[a fit to the RPA's screening (on r2SCAN's bands)] Sr2PI (space group R-3m): inverse screening length = 1.18 Å⁻¹
[a fit to the RPA's screening (on r2SCAN's bands)] BiSn2Se2I3 (space group P3m1): inverse screening length = 1.13 Å⁻¹
[a fit to the RPA's screening (on r2SCAN's bands)] Ca2AsI (space group R-3m): inverse screening length = 1.18 Å⁻¹
[a fit to the RPA's screening (on r2SCAN's bands)] Na2BaHfSi2O8 (space group P-3): inverse screening length = 1.38 Å⁻¹
[a fit to the RPA's screening (on r2SCAN's bands)] YbClF (space group P4/nmm): inverse screening length = 1.42 Å⁻¹
[a fit to the RPA's screening (on r2SCAN's bands)] Cs2KBiBr6 (space group P-3m1): inverse screening length = 1.13 Å⁻¹
[a fit to the RPA's screening (on r2SCAN's bands)] LiPO3 (space group C2221): inverse screening length = 1.41 Å⁻¹
[a fit to the RPA's screening (on r2SCAN's bands)] RbSrBr3 (space group Cmcm): inverse screening length = 1.20 Å⁻¹
[a fit to the RPA's screening (on r2SCAN's bands)] NaMg3InS5 (space group C2/m): inverse screening length = 1.27 Å⁻¹
[a fit to the RPA's screening (on r2SCAN's bands)] K2Li3InTe4 (space group P42/nnm): inverse screening length = 1.11 Å⁻¹
[a fit to the RPA's screening (on r2SCAN's bands)] Ba2PI (space group R-3m): inverse screening length = 1.15 Å⁻¹
[a fit to the RPA's screening (on r2SCAN's bands)] Rb4SnCl6 (space group R-3c): inverse screening length = 1.21 Å⁻¹